Computed values

| formula | space group | method | CBM effective mass [m_e] |
|---|---|---|---|
| InAlO3 | R3m, no. 160 | DFT (PBEsol) | 0.26 |